Computed values

According to HSE06, AlIn3Te4 (Pm-3m) has a ΔE_f of -0.30 eV per atom. According to rigid-ion Morse (force field), Sc2SrSnO6 (R3) has a G_VRH of 71.83 GPa, an isotropic Young's modulus in the Voigt–Reuss–Hill (VRH) scheme of 186.5 GPa, a C11 of 267.4 GPa, a C12 of 121.9 GPa, a C13 of 98.93 GPa and a C33 of 222.0 GPa.